First-principles data

| Formula | Symmetry | System | Functional | Result |
|---|---|---|---|---|
| Ge2SbAuTe5 | P3m1, No. 156 | biaxial ε∥ = -2%, (0001) plane | r2SCAN+rVV10 | electronic DOS in a window of about ±0.2 eV centered on the Fermi energy 0.589 states/eV per atom |
| MgCuZnO3 (magnesium copper zinc oxide) | P3m1, No. 156 | - | PBE | electronic DOS in a window of about ±0.2 eV centered on the Fermi energy 0.523 states/eV per atom; degree of spin polarisation around EF -40.33 %; largest single-site spin moment (m_max) 0.287 μ_B |
| VNbO4 | Cmmm | at 10 GPa | TPSS | electronic DOS in a window of about ±0.2 eV centered on the Fermi energy 0.478 states/eV per atom; degree of spin polarisation around EF 84.93 %; largest single-site spin moment (m_max) 1.599 μ_B |
| SrMgVO4 (strontium magnesium vanadium oxide) | I4mm, No. 107 | - | PBE | electronic DOS in a window of about ±0.2 eV centered on the Fermi energy 0.331 states/eV per atom; degree of spin polarisation around EF 83.93 %; largest single-site spin moment (m_max) 0.608 μ_B |
| BaAlSi | P-6m2 | -1.5% biaxial strain in the (0001) plane | AM05 | electronic DOS in a window of about ±0.2 eV centered on the Fermi energy 0.577 states/eV per atom; mean Fermi speed 4.208 10⁵ m/s; total energy per atom referenced to zero strain 5.669 meV/atom; avg. in-plane stress (+ = tension) -2.289 GPa |
| PtSeTe | P3m1, No. 156 | -2.4% [11-20] uniaxial strain | PBE | electronic DOS in a window of about ±0.2 eV centered on the Fermi energy 0.299 states/eV per atom; total energy per atom referenced to zero strain 4.519 meV/atom; uniaxial stress σ (positive in tension) -2.418 GPa |
| titanium(III) oxychloride (TiOCl) | - | two-dimensional crystal, using the VOCl cell parameters | r2SCAN | electronic DOS in a window of about ±0.2 eV centered on the Fermi energy 0.462 states/eV per atom |
| dibarium nitride (Ba2N) | R-3m, No. 166 | at p = 2 GPa | PBE | electronic DOS in a window of about ±0.2 eV centered on the Fermi energy 0.665 states/eV per atom; mean Fermi speed 2.770 10⁵ m/s; unscreened plasma energy averaged over polarisation directions 2.242 eV; Drude plasma frequency for light polarized in the basal plane 2.601 eV; intraband plasma energy for polarisation parallel to the c axis 1.244 eV; direction-averaged ρλ 28.65 10⁻¹⁶ Ω m² |